Calculated properties

When MgS [P63mc] (relaxed from P63mc) is calculated with WC (remark: doubtful: it includes the strain energy of another functional's geometry), the ΔE relative to P42/mnm is -36.80 meV/atom.
We ran TPSS on BeO [P63/m] (remark: doubtful: it includes the strain energy of another functional's geometry) and found that its ΔE relative to P42/mnm is 51.12 meV/atom.
When Zr2N [P-3m1] is calculated with hybrid DFT (HSE06) (remark: doubtful: it includes the strain energy of another functional's geometry), the ΔE relative to P42/mnm is 44.05 meV/atom.